Computed values

1. gas-phase reaction MoO2I2 → MoO2I + I: ωB97M-V//PBE0-D3(BJ) bond dissociation energy at 298 K (as an enthalpy) 255.1 kJ/mol, free energy change ΔG for the reaction at 298 K, 1 bar 211 kJ/mol, free energy change ΔG for the reaction at 500 K, 1 bar 181 kJ/mol, free energy change ΔG for the reaction at 700 K, 1 bar 151 kJ/mol
2. gas-phase reaction Bi(SiMe3)Cl2 → BiCl2 + SiMe3: r2SCAN-D4//PBE0-D3(BJ) (remark: not checked against measurements) bond dissociation energy at 298 K (as an enthalpy) 208.5 kJ/mol
3. gas-phase reaction GeH3(SiH3) → GeH3 + SiH3: ωB97M-V//PBE0-D3(BJ) bond dissociation energy at 298 K (as an enthalpy) 303.9 kJ/mol, free energy change ΔG for the reaction at 298 K, 1 bar 258 kJ/mol, free energy change ΔG for the reaction at 500 K, 1 bar 226 kJ/mol, free energy change ΔG for the reaction at 700 K, 1 bar 196 kJ/mol
4. gas-phase reaction Ru(acac)2(CO)2 → Ru(acac)2(CO) + CO, acac: acetylacetonato: PBE0-D3(BJ) (remark: this method missed its lab check) bond dissociation energy at 298 K (as an enthalpy) 173.6 kJ/mol, entropy change of the reaction at 298 K and 1 bar 155 J/(mol K)
5. gas-phase reaction Co(CO)4 → Co(CO)3 + CO: ωB97M-V//PBE0-D3(BJ) (remark: this method missed its lab check; unsure, as CCSD(T) disagrees) bond dissociation energy at 298 K (as an enthalpy) 104.3 kJ/mol, free energy change ΔG for the reaction at 298 K, 1 bar 60 kJ/mol, free energy change ΔG for the reaction at 500 K, 1 bar 29 kJ/mol, free energy change ΔG for the reaction at 700 K, 1 bar -2 kJ/mol
6. gas-phase reaction WBr3 → WBr2 + Br: PBE0-D3(BJ) (remark: a ground state's spin is unsure) bond dissociation energy at 298 K (as an enthalpy) 363.6 kJ/mol, entropy change of the reaction at 298 K and 1 bar 138 J/(mol K)
7. gas-phase reaction Ti(OMe)4(OMe2) → Ti(OMe)4 + Me2O: ωB97M-V//PBE0-D3(BJ) (remark: not checked against measurements) bond dissociation energy at 298 K (as an enthalpy) 38.7 kJ/mol, free energy change ΔG for the reaction at 298 K, 1 bar -13 kJ/mol, free energy change ΔG for the reaction at 500 K, 1 bar -46 kJ/mol, free energy change ΔG for the reaction at 700 K, 1 bar -78 kJ/mol
8. the gas-phase reaction TaF4(NMe2) → TaF3(NMe2) + F: CCSD(T)//PBE0-D3(BJ) bond dissociation energy at 298 K (as an enthalpy) 596.2 kJ/mol
9. gas-phase reaction SnMe3(SH) → SnMe3 + SH: ωB97M-V//PBE0-D3(BJ) (remark: not checked against measurements) bond dissociation energy at 298 K (as an enthalpy) 325.0 kJ/mol, free energy change ΔG for the reaction at 298 K, 1 bar 283 kJ/mol, free energy change ΔG for the reaction at 500 K, 1 bar 254 kJ/mol, free energy change ΔG for the reaction at 700 K, 1 bar 225 kJ/mol
10. gas-phase reaction MoF5I → MoF5 + I: r2SCAN-D4//PBE0-D3(BJ) bond dissociation energy at 298 K (as an enthalpy) 107.9 kJ/mol
11. gas-phase reaction WCl3(OH)3 → WCl2(OH)3 + Cl: r2SCAN-D4//PBE0-D3(BJ) bond dissociation energy at 298 K (as an enthalpy) 271.0 kJ/mol
12. gas-phase reaction Nb(SiMe3)F4 → NbF4 + SiMe3: r2SCAN-D4//PBE0-D3(BJ) (remark: not checked against measurements) bond dissociation energy at 298 K (as an enthalpy) 192.9 kJ/mol